At the DFT (r2SCAN) level, Na₂Sr(AsO₄)F (I4/mcm, No. 140) shows a crystal density of 4.14 g/cm3, a decomposition energy ΔEd (compound minus competing phases) of 27 meV per atom and a cohesive energy of 4.52 eV/atom.